compound  symmetry  theory  result
La2Mg3Ag2  C2/m  DFT-r2SCAN  principal EFG component Vzz at the La site 5.25 ×10²¹ V/m²; asymmetry parameter of the electric field gradient at La 0.62; unsigned quadrupole coupling constant (QCC) of La 26.1 MHz; highest NQR transition frequency for La 5.37 MHz; principal EFG component Vzz at the Ag site 7.82 ×10²¹ V/m²; asymmetry parameter of the electric field gradient at Ag 0.79
YScOSe2  P4/nmm  DFT-r2SCAN  principal EFG component Vzz at the Y site 7.30 ×10²¹ V/m²; asymmetry parameter of the electric field gradient at Y 0.00; principal EFG component Vzz at the Sc site -4.34 ×10²¹ V/m²; asymmetry parameter of the electric field gradient at Sc 0.00; unsigned quadrupole coupling constant (QCC) of Sc 23.1 MHz; highest NQR transition frequency for Sc 4.95 MHz
Ba2InBiAs (barium indium bismuth arsenide)  P21/m  r2SCAN+rVV10  principal EFG component Vzz at the In site -9.31 ×10²¹ V/m²; asymmetry parameter of the electric field gradient at In 0.25; unsigned quadrupole coupling constant (QCC) of In 174 MHz; highest NQR transition frequency for In 28.8 MHz; principal EFG component Vzz at the Bi site -41.3 ×10²¹ V/m²; asymmetry parameter of the electric field gradient at Bi 0.51
BaHgGa2Br8 (barium mercury gallium bromide)  R-3  r2SCAN+rVV10  principal EFG component Vzz at the Ba site 0.31 ×10²¹ V/m²; asymmetry parameter of the electric field gradient at Ba 0.00; unsigned quadrupole coupling constant (QCC) of Ba 1.75 MHz; highest NQR transition frequency for Ba 0.875 MHz; principal EFG component Vzz at the Ga site -5.26 ×10²¹ V/m²; asymmetry parameter of the electric field gradient at Ga 0.00
Sr6Sn2N (strontium tin nitride)  P-3m1  DFT-r2SCAN  principal EFG component Vzz at the Sr site -6.21 ×10²¹ V/m²; asymmetry parameter of the electric field gradient at Sr 0.48; unsigned quadrupole coupling constant (QCC) of Sr 45.8 MHz; highest NQR transition frequency for Sr 7.50 MHz; principal EFG component Vzz at the Sn site 1.62 ×10²¹ V/m²; asymmetry parameter of the electric field gradient at Sn 0.00
Cu2GeTe2S  Imm2  DFT-r2SCAN  principal EFG component Vzz at the Cu site -2.63 ×10²¹ V/m²; asymmetry parameter of the electric field gradient at Cu 0.33; unsigned quadrupole coupling constant (QCC) of Cu 14.0 MHz; highest NQR transition frequency for Cu 7.13 MHz; principal EFG component Vzz at the Ge site 6.80 ×10²¹ V/m²; asymmetry parameter of the electric field gradient at Ge 0.99
Ge2O3  R-3  r2SCAN+rVV10  principal EFG component Vzz at the O site -10.4 ×10²¹ V/m²; asymmetry parameter of the electric field gradient at O 0.30; unsigned quadrupole coupling constant (QCC) of O 6.46 MHz; highest NQR transition frequency for O 1.90 MHz
BaZn3ScGaO7  P63mc  DFT-r2SCAN  principal EFG component Vzz at the Ba site -1.70 ×10²¹ V/m²; asymmetry parameter of the electric field gradient at Ba 0.00; unsigned quadrupole coupling constant (QCC) of Ba 9.70 MHz; highest NQR transition frequency for Ba 4.85 MHz; principal EFG component Vzz at the Zn site -3.67 ×10²¹ V/m²; asymmetry parameter of the electric field gradient at Zn 0.84
C14H14MoO6  P-1  r2SCAN+rVV10  principal EFG component Vzz at the Mo site 7.99 ×10²¹ V/m²; asymmetry parameter of the electric field gradient at Mo 1; unsigned quadrupole coupling constant (QCC) of Mo 4.25 MHz; highest NQR transition frequency for Mo 1.12 MHz
BaCr2P2 (barium chromium phosphide)  I4/mmm  DFT-r2SCAN  principal EFG component Vzz at the Ba site -7.05 ×10²¹ V/m²; asymmetry parameter of the electric field gradient at Ba 0.00; unsigned quadrupole coupling constant (QCC) of Ba 40.2 MHz; highest NQR transition frequency for Ba 20.1 MHz; principal EFG component Vzz at the Cr site 2.74 ×10²¹ V/m²; asymmetry parameter of the electric field gradient at Cr 0.00
Na3La2US6 (sodium lanthanum uranium sulfide)  C2/m  DFT-r2SCAN  principal EFG component Vzz at the La site 4.85 ×10²¹ V/m²; asymmetry parameter of the electric field gradient at La 0.15; unsigned quadrupole coupling constant (QCC) of La 24.2 MHz; highest NQR transition frequency for La 5.17 MHz
Zr2Ti3Si4 (zirconium titanium silicide)  P21/c  DFT-r2SCAN  principal EFG component Vzz at the Zr site -2.39 ×10²¹ V/m²; asymmetry parameter of the electric field gradient at Zr 0.60; unsigned quadrupole coupling constant (QCC) of Zr 10.2 MHz; highest NQR transition frequency for Zr 2.87 MHz
InS (indium monosulfide)  Pnnm  DFT-r2SCAN  principal EFG component Vzz at the In site -15.6 ×10²¹ V/m²; asymmetry parameter of the electric field gradient at In 0.22; unsigned quadrupole coupling constant (QCC) of In 291 MHz; highest NQR transition frequency for In 48.4 MHz; principal EFG component Vzz at the S site -6.40 ×10²¹ V/m²; asymmetry parameter of the electric field gradient at S 0.40
Hf2NbGe2 (hafnium niobium germanide)  P4/mbm  DFT-r2SCAN  principal EFG component Vzz at the Hf site -9.60 ×10²¹ V/m²; asymmetry parameter of the electric field gradient at Hf 0.41; unsigned quadrupole coupling constant (QCC) of Hf 782 MHz; highest NQR transition frequency for Hf 165 MHz; principal EFG component Vzz at the Nb site -0.87 ×10²¹ V/m²; asymmetry parameter of the electric field gradient at Nb 0.00
K2GaPuBr6 (potassium gallium plutonium bromide)  P21/c  r2SCAN+U  principal EFG component Vzz at the K site -0.76 ×10²¹ V/m²; asymmetry parameter of the electric field gradient at K 0.86; unsigned quadrupole coupling constant (QCC) of K 1.11 MHz; highest NQR transition frequency for K 0.623 MHz; principal EFG component Vzz at the Ga site -0.41 ×10²¹ V/m²; asymmetry parameter of the electric field gradient at Ga 0.81
TeBrO3F5  P21/c  r2SCAN+rVV10  principal EFG component Vzz at the Te site -8.06 ×10²¹ V/m²; asymmetry parameter of the electric field gradient at Te 0.17; principal EFG component Vzz at the Br site -41.7 ×10²¹ V/m²; asymmetry parameter of the electric field gradient at Br 0.19; unsigned quadrupole coupling constant (QCC) of Br 311 MHz; highest NQR transition frequency for Br 157 MHz
HfTi2PtN (hafnium titanium platinum nitride)  P4/mmm  DFT-r2SCAN  principal EFG component Vzz at the Hf site -22.1 ×10²¹ V/m²; asymmetry parameter of the electric field gradient at Hf 0.00; unsigned quadrupole coupling constant (QCC) of Hf 1804 MHz; highest NQR transition frequency for Hf 387 MHz; principal EFG component Vzz at the Ti site -8.55 ×10²¹ V/m²; asymmetry parameter of the electric field gradient at Ti 0.02
KUPuBr6 (potassium uranium plutonium bromide)  P-31c  r2SCAN+U  principal EFG component Vzz at the K site 0.133 ×10²¹ V/m²; asymmetry parameter of the electric field gradient at K 0.00; unsigned quadrupole coupling constant (QCC) of K 0.194 MHz; highest NQR transition frequency for K 0.097 MHz; principal EFG component Vzz at the Br site -7.68 ×10²¹ V/m²; asymmetry parameter of the electric field gradient at Br 0.30
intermetallic Y11Zn4Al9  Cmmm  DFT-r2SCAN  principal EFG component Vzz at the Zn site -0.58 ×10²¹ V/m²; asymmetry parameter of the electric field gradient at Zn 0.95; unsigned quadrupole coupling constant (QCC) of Zn 1.72 MHz; highest NQR transition frequency for Zn 0.459 MHz
WPd9Cu2  P4/mmm  DFT-r2SCAN  principal EFG component Vzz at the Cu site 0.65 ×10²¹ V/m²; asymmetry parameter of the electric field gradient at Cu 0.00; unsigned quadrupole coupling constant (QCC) of Cu 3.45 MHz; highest NQR transition frequency for Cu 1.73 MHz
BaEr2Si3O10  P21/m  DFT-r2SCAN  principal EFG component Vzz at the Ba site 10.2 ×10²¹ V/m²; asymmetry parameter of the electric field gradient at Ba 0.19; unsigned quadrupole coupling constant (QCC) of Ba 58.4 MHz; highest NQR transition frequency for Ba 29.4 MHz
ordered Cs0.4Li0.6I  C2/m  r2SCAN+rVV10  principal EFG component Vzz at the Cs site -3.47 ×10²¹ V/m²; asymmetry parameter of the electric field gradient at Cs 0.77; unsigned quadrupole coupling constant (QCC) of Cs 0.288 MHz; highest NQR transition frequency for Cs 0.058 MHz
intermetallic MgTi2V  P4/mmm  DFT-r2SCAN  principal EFG component Vzz at the Mg site -0.41 ×10²¹ V/m²; asymmetry parameter of the electric field gradient at Mg 0.00; unsigned quadrupole coupling constant (QCC) of Mg 2.00 MHz; highest NQR transition frequency for Mg 0.599 MHz; principal EFG component Vzz at the Ti site 0.89 ×10²¹ V/m²; asymmetry parameter of the electric field gradient at Ti 0.00
BaSrGaGeN  P21/m  r2SCAN+rVV10  principal EFG component Vzz at the Ba site 4.58 ×10²¹ V/m²; asymmetry parameter of the electric field gradient at Ba 0.50; unsigned quadrupole coupling constant (QCC) of Ba 26.1 MHz; highest NQR transition frequency for Ba 13.6 MHz; principal EFG component Vzz at the Sr site 5.09 ×10²¹ V/m²; asymmetry parameter of the electric field gradient at Sr 0.48
intermetallic Sr2CuAu4Zn3  P-4m2  DFT-r2SCAN  principal EFG component Vzz at the Cu site 1.89 ×10²¹ V/m²; asymmetry parameter of the electric field gradient at Cu 0.00; unsigned quadrupole coupling constant (QCC) of Cu 10.1 MHz; highest NQR transition frequency for Cu 5.03 MHz
NaSn(C2O4)F·H2O  P-1  r2SCAN+rVV10  principal EFG component Vzz at the Na site 1.03 ×10²¹ V/m²; asymmetry parameter of the electric field gradient at Na 0.25; unsigned quadrupole coupling constant (QCC) of Na 2.58 MHz; highest NQR transition frequency for Na 1.30 MHz; principal EFG component Vzz at the Sn site -25.8 ×10²¹ V/m²; asymmetry parameter of the electric field gradient at Sn 0.18
Sr2FeWO6 (strontium iron tungstate)  P-1  r2SCAN+U  principal EFG component Vzz at the W site -1.98 ×10²¹ V/m²; asymmetry parameter of the electric field gradient at W 0.49
ZrRh5Si (zirconium rhodium silicide)  P4/mmm  DFT-r2SCAN  principal EFG component Vzz at the Zr site -0.28 ×10²¹ V/m²; asymmetry parameter of the electric field gradient at Zr 0.00; unsigned quadrupole coupling constant (QCC) of Zr 1.18 MHz; highest NQR transition frequency for Zr 0.353 MHz; principal EFG component Vzz at the Si site 1.08 ×10²¹ V/m²; asymmetry parameter of the electric field gradient at Si 0.00
BaFe2F8  C2  r2SCAN+U  principal EFG component Vzz at the Ba site 1.10 ×10²¹ V/m²; asymmetry parameter of the electric field gradient at Ba 0.63; unsigned quadrupole coupling constant (QCC) of Ba 6.25 MHz; highest NQR transition frequency for Ba 3.32 MHz; principal EFG component Vzz at the Fe site 2.71 ×10²¹ V/m²; asymmetry parameter of the electric field gradient at Fe 0.52
V2MnRu5  I4/mmm  DFT-r2SCAN  principal EFG component Vzz at the V site -1.05 ×10²¹ V/m²; asymmetry parameter of the electric field gradient at V 0.72; unsigned quadrupole coupling constant (QCC) of V 1.33 MHz; highest NQR transition frequency for V 0.268 MHz; principal EFG component Vzz at the Mn site -0.39 ×10²¹ V/m²; asymmetry parameter of the electric field gradient at Mn 0.00
pyrostilpnite silver thioantimonite  -  DFT-r2SCAN  principal EFG component Vzz at the Sb site -25.0 ×10²¹ V/m²; asymmetry parameter of the electric field gradient at Sb 0.27; unsigned quadrupole coupling constant (QCC) of Sb 329 MHz; highest NQR transition frequency for Sb 97.3 MHz
C26H20B2Cl2N4O4  P-1  r2SCAN+rVV10  principal EFG component Vzz at the B site 3.02 ×10²¹ V/m²; asymmetry parameter of the electric field gradient at B 0.39; unsigned quadrupole coupling constant (QCC) of B 2.96 MHz; highest NQR transition frequency for B 1.52 MHz; principal EFG component Vzz at the Cl site 33.6 ×10²¹ V/m²; asymmetry parameter of the electric field gradient at Cl 0.13